First-principles data

tetragonal CsBiTi2O6 (No. 123) | r2SCAN+rVV10 (remark: without LO-TO splitting) | top zone-centre optical mode: 1009 cm^-1